PBEsol run on Nb₂Mo (space group I4/mmm) finished: density of states within about 0.2 eV of the Fermi energy = 0.872 states/eV per atom, mean Fermi speed = 5.631 10⁵ m/s, Hill shear modulus = 61.61 GPa, VRH-averaged elastic modulus E = 168.4 GPa, c11 = 357.7 GPa, c12 = 146.2 GPa
PBEsol run on Sb₃AlN₃P (space group P3m1), lattice parameters set to In₃AlN₃P values finished: density of states within about 0.2 eV of the Fermi energy = 0.347 states/eV per atom
HSE06 run on MgYPdAg (space group F4̄3m) finished: density of states within about 0.2 eV of the Fermi energy = 0.526 states/eV per atom, mean Fermi speed = 7.581 10⁵ m/s
PBEsol run on Ga (space group Cmcm) finished: density of states within about 0.2 eV of the Fermi energy = 0.355 states/eV per atom, mean Fermi speed = 13.86 10⁵ m/s
WC run on Ru₄NiPdAl₄ (space group Amm2), uniaxial [001] strain of -1.5% finished: density of states within about 0.2 eV of the Fermi energy = 1.074 states/eV per atom
LDA run on CuSn₂ (space group Pnnm) finished: density of states within about 0.2 eV of the Fermi energy = 0.383 states/eV per atom
r2SCAN run on TaCu₃ (space group I4/mmm), lattice parameters set to TaNi₃ values finished: density of states within about 0.2 eV of the Fermi energy = 0.591 states/eV per atom, mean Fermi speed = 3.808 10⁵ m/s
TM run on PdB (space group Cmcm) finished: density of states within about 0.2 eV of the Fermi energy = 0.330 states/eV per atom, mean Fermi speed = 5.444 10⁵ m/s